PBEsol on r2SCAN geometries gives the recoil ejection of F from the surface of slab of Si(100)-(2×1) with each dimer atom capped by one Cl and 1.7 caps per nm² subsequently exchanged for F (F atom 0.44 Å below the topmost atom, with 1 F-Si bond to the surface, recoil along the outward surface normal, 1.18 nm² cell, 0 K) (remark: the same calculation in r2SCAN missed its lab check on differences between elements' cohesive energies) an unrelaxed removal energy of neutral F (all atoms fixed) of 6.11 eV.